r²SCAN+rVV10 gives HfI₂Br₂ (P2/c) an electron band mass of 3.10 m_e. r2SCAN predicts that La2MoO6 (P21/c) has an electron band mass of 2.50 m_e. r²SCAN+rVV10 gives Cs2NaYbBr6 (Fm-3m) an electron band mass of 39.00 m_e. r2SCAN gives NpNa₄S₅ (I4/m) an electron band mass of 3.40 m_e.